DFT results

| compound | space group | system | method | remark | surface energy [J/m2] |
|---|---|---|---|---|---|
| Co2Ir3 | C2/m | (011) surface | r²SCAN | - | 2.5 |
| Hf1 Os2 Sc1 | Fm$\bar{3}$m | (100) surface | r²SCAN | - | 2.9 |
| Co3 In1 N1 | Pm$\bar{3}$m | (111) surface | r²SCAN | - | 1.5 |
| Na14 Tl1 | P4$_{2}$/mnm | (100) surface | r²SCAN | perhaps lowered by a distortion | 0.2 |
| TlGaO2 | Ima2 | (011) surface | r²SCAN | - | 0.7 |
| SrMnO3 | Pm-3m | (210) surface | r²SCAN | - | 1.4 |
| Cr2 Ni8 O11 | P$\bar{1}$ | (001) surface | r2SCAN+U | - | 1.8 |
| Sn2SiSe4 | Pnma | (310) surface | r²SCAN | perhaps lowered by a distortion | 0.2 |
| Co1 O6 Pb2 Ta1 | Fm$\bar{3}$m | (210) surface, spin-unpolarized | r²SCAN | - | 1.3 |
| C1 Hf1 N1 Ta1 | P6$_{3}$mc | (20$\bar{2}$1) surface | r²SCAN | - | 2.6 |
| Al3 Ga1 Sb4 | P$\bar{4}$3m | (331) surface | r2SCAN+rVV10 | may be polar | 0.9 |
| Hf1 O3 Zn1 | R3c | (01$\bar{1}$2) surface | r²SCAN | may be polar | 1.6 |